First-principles data

According to WC, the (110) face of TiVC (I-42d, no. 122) (7.3 Å film) has a magnetic moment per atom of 0.2 μ_B/atom.
According to EV93, the (110) face of Hf2MnRh (Fm-3m, no. 225) (9.0 Å film) has a magnetic moment per atom of 0.3 μ_B/atom.
According to HSE06, the (10-10) face of K2MnGeF6 (R-3, no. 148) (7.0 Å film) has a magnetic moment per atom of 0.5 μ_B/atom.
At the vdW-DF2 level, the (001) face of cotunnite-type MnF2 (Pnma, no. 62) (13.7 Å film) (remark: not the ground state) shows a magnetic moment per atom of 1.7 μ_B/atom.
According to PBEsol, the (101) face of Zr5Fe4Co (P4/mmm, no. 123) (9.2 Å film) has a magnetic moment per atom of 0.4 μ_B/atom.
At the r²SCAN level, LaCmCl6 (P-6, no. 174) shows a magnetic moment per atom of 0.9 μ_B/atom.
According to PBEsol, the (110) face of Ag2PdCoF6 (P-1, no. 2) (12.8 Å film) has a magnetic moment per atom of 0.3 μ_B/atom.
At the MS-PBEl level, the (001) face of Zr2VN2 (C2/m, no. 12) (11.0 Å film) shows a magnetic moment per atom of 0.3 μ_B/atom.
According to r²SCAN, the (111) surface of MnIr3 (Pm-3m) (8.7 Å film) has a magnetic moment per atom of 0.8 μ_B/atom.
According to optB86b-vdW, the (110) face of Hf2VPt (P4/mmm, no. 123) (9.2 Å film) has a magnetic moment per atom of 0.3 μ_B/atom.
At the PBEsol level, the (10-10) face of MnCoGe (P-62m, no. 189) (5.3 Å film) shows a magnetic moment per atom of 1.4 μ_B/atom.
According to HSE12s, a (100) film of TiWCu (about 8 Å thick (on the ordered crystal's own axes), with Ag for the outermost Cu) has a magnetic moment per atom of 0.1 μ_B/atom.